Computed values

aqueous species Pt(C2HO4)(H2O)3⁺, square planar, singlet, ligand bound by 1 carboxyl O, protonated at carboxyl O; ligand, in any protonation state: oxalate | B3LYP-D4/C-PCM with 12 explicit outer waters | average Pt–O(carboxyl) bond length: 2.017 angstrom | average platinum–water bond length: 2.039 angstrom | nHB donated to outer-shell waters: 5 | number of hydrogen bonds donated to the solute by outer-shell water molecules: 3